HISS run on O vacancy near the interface of amorphous HfO2 on monolayer MoS2, 4.3 Å from interface 2 on the amorphous HfO2 side, site bound to 4 Hf, Fermi energy at the valence band edge of the MoS2 monolayer, chemical potential from molecular O2 (remark: one site in one model; includes a wider rearrangement of the stack; not converged with the cell's size; a lower structure may be missing; not checked against measurements) finished: formation energy (charge +2) = -0.91 eV
RPBE run on arsenic diffusion in the Rh lattice (remark: the same calculation in r2SCAN missed its lab check) finished: activation energy including any defect formation = 2.55 eV
DD-PBE0 on HSE06 geometries run on baddeleyite-type hafnia, Tc at the Hf position, charge -1, spin 1, about C1 symmetry, nucleus: Tc with 6 O at 2.00 to 2.23 Å, part of the defect and with the most spin (remark: transition-metal guests' couplings missed their lab check; the orbital term is left out, and may be large) finished: isotropic ⁹⁹Tc hyperfine coupling a = -356 MHz, axial ⁹⁹Tc hyperfine coupling b (A∥ = a + 2b) = 76.7 MHz
r²SCAN on r²SCAN+rVV10 geometries run on amorphous GeO2, one HF molecule, at one cell's lowest site, centred 2.4 Å from the nearest atom of the undisturbed glass, closest contact H to O 1.45 Å (remark: not checked against measurements; a learned potential made the glass) finished: solution energy (from the free gas, negative if bound) = -0.57 eV
rev-vdW-DF2 run on CHNH2 on the (001) face of Al/Cu-terminated η2-CuAl in the b < c < a setting (remark: this method missed its lab check) finished: formation energy (against CH4(g), NH3(g) and H2(g)) = 0.86 eV
optB88-vdW//rev-vdW-DF2 run on CH3C adsorbed on Al-terminated NiAl(100) (remark: the same calculation in rev-vdW-DF2 missed its lab check; some starts fell apart, so it may be short-lived) finished: formation energy (against CH4(g) and H2(g)) = 1.30 eV
DLPNO-CCSD(T)/CBS//B3LYP-D4 plus ωB97M-V/SMD solvation run on solution-phase reaction CH3C(O)OOH + Si(OH)3(Ge(SiH3)3) → CH3COOH + Si(OH)3(OGe(SiH3)3) (solvent: water), non-ionized species at 1 mol·L⁻¹ in pure water, solvent not modeled explicitly (remark: checked against only a few measurements) finished: Gibbs energy of reaction at 25 °C = -446.7 kJ/mol
r²SCAN+rVV10 run on low-density amorphous SiO2, reaction Si-O + HCl → Si-Cl + H-O of one molecule with one Si-O bond, post-reaction structure for one scissile bond (1.62 Å, chosen for a low TS), attacked Si center bound to 4 O, leaving-group O to 2 Si at 123° to the scissile bond (remark: the glass is a bond-switching model; the attacked bond doesn't fully break) finished: Bader charge of the attacked Si = 3.21 e, Bader charge of the leaving O = -1.52 e, Bader charge of the molecule's Cl = -0.74 e, Bader charge of the transferred H = 0.68 e
RPBE//rev-vdW-DF2 run on H/WSi2(112) (tetragonal, Si termination, Cl precoverage 8.0 nm⁻²), supercell area of 1.24 nm² (remark: the same calculation in rev-vdW-DF2 missed its lab check on clean surfaces; the surface itself rearranges; the layer rearranges into a lower form than its reference; may include a further rebuilding of the surface) finished: formation energy (against H2(g)) = 0.29 eV, change in adsorption energy from the clean surface (positive if weaker) = 0.82 eV
r2SCAN meta-GGA run on amorphous In-Ga-Zn oxide (In:Ga:Zn = 1:2:1), O atom (bonded to 1 In and 2 Ga; 3.43 Å from the defect) at an O vacancy holding one H (charge -1; as H on metal; the missing O was bonded to 1 In and 2 Ga; nearest metals Ga at 1.7 Å, Ga at 2.1 Å, Ga at 2.5 Å, In at 3.2 Å and In at 3.4 Å) (remark: such values missed their lab check; a learned potential made the glass; metals trap two of the electrons, and in HSE06 such forms are almost never as stable as charge +1; includes a lasting rearrangement of the glass) finished: quadrupole coupling C_Q of ¹⁷O = 5.53 MHz, field-gradient asymmetry η = 0.65
r²SCAN ΔSCF on r²SCAN+rVV10 geometries run on bare β-Ga2O3 (010) surface, Hf atom (in C6H18HfN3; bonded to 3 N, and to 2 O of the surface) of the adsorbed product of the step Hf(NMe2)4 → Hf(NMe2)3* + NMe2*, adsorbed at an areal density of 0.73/nm² (remark: not checked against measurements; the surface is metastable, as it has a lower form; the product may have lower forms; less sure for a transition metal in a compound) finished: core-level Hf 4f7/2 binding-energy shift (relative to Hf bonded to 4 N in gaseous Hf(NMe2)4) = 1.73 eV, initial-state part of the Hf 4f7/2 shift (relative to Hf bonded to 4 N in gaseous Hf(NMe2)4) = 2.56 eV, final-state (screening) part of the Hf 4f7/2 shift (relative to Hf bonded to 4 N in gaseous Hf(NMe2)4) = -0.83 eV
PBEsol on HSE06 geometries run on tetragonal SrTiO3 [I4/mcm], Tc on Ti's site, charge +1, spin 1, about C1 symmetry, nucleus: O with 2 Ti at 1.87 to 2.04 Å and 2 Sr at 2.73 Å, 4.37 Å from the atom with the most spin, mean of 2 alike (remark: some of the distortion may be the host's own) finished: isotropic ¹⁷O hyperfine coupling a = -0.46 MHz, axial ¹⁷O hyperfine coupling b (A∥ = a + 2b) = -0.82 MHz, quadrupole coupling eQVzz/h of ¹⁷O = -0.43 MHz, net spin on the atom (in its Voronoi cell) = 0.010 electrons